Computed values

- LiNpSn2Cl8 (space group P-1, #2): r²SCAN+U 3p-projected electron count per Cl site in the occupied bands 5.5, chlorine 3p band centre (filled states only, valence band top at zero) -3.10 eV
- BiIn4Te3 (space group I4/mmm): r²SCAN+rVV10 Bi 6s projected DOS at the Fermi level (states/eV per Bi atom) 0.023, Bi 6p projected DOS at the Fermi level (states/eV per Bi atom) 0.28, In 5s projected DOS at the Fermi level (states/eV per In atom) 0.23, In 5p projected DOS at the Fermi level (states/eV per In atom) 0.17, Te 5s projected DOS at the Fermi level (states/eV per Te atom) 0.019, Te 5p projected DOS at the Fermi level (states/eV per Te atom) 0.25
- CaYAuSe3 (space group Cmcm, #63): r²SCAN with spin–orbit coupling spin-orbit-induced spin splitting in the valence band 0.00 meV, valence-band linear Rashba/Dresselhaus spin-splitting coefficient 0.00 eV Å, SOC-induced conduction-band spin splitting 0.00 meV, spin-splitting strength α in the conduction band 0.00 eV Å
- Hf2TiNbC4 (space group P2/m, #10): r²SCAN ε1 at 633 nm 11, optical dielectric constant (imaginary part, 633 nm) 11
- Zr4C2SbTe (space group P-6m2, #187): r²SCAN plasma frequency 3.67 eV, root mean square (RMS) electron velocity on the Fermi surface 4.86 ×10⁵ m/s, figure of merit ρ0λ 19.4 ×10⁻¹⁶ Ω m², ωp,min 2.66 eV, maximum plasma energy ħω_p 4.08 eV, resistivity scaling figure of merit ρλ for the best axis 15.3 ×10⁻¹⁶ Ω m²
- CaMgSbI (space group R-3m, #166): r²SCAN+rVV10 electron effective mass for density of states calculations 1.4 m_e, CB effective density of states at room temperature 4.2e+19 per cm³, ΔE to next CB 0.36 eV, effective mass (holes) 0.92 m_e, density-of-states mass md* for holes 2.1 m_e, valence-band effective DOS at room temperature 7.5e+19 per cm³
- FeTeCl7 (space group P1, #1): r²SCAN+U+rVV10 band gap pressure coefficient -148 meV/GPa, calculated slope of Eg versus the natural logarithm of volume 1.73 eV, calculated direct band gap deformation potential ∂Eg,dir/∂ln V 1.44 eV, d(log moment)/d(log volume) 0.03, bulk modulus B 11.7 GPa
- Li2CaMgCl6 (space group R3, #146): r²SCAN calculated lowest direct bandgap 6.53 eV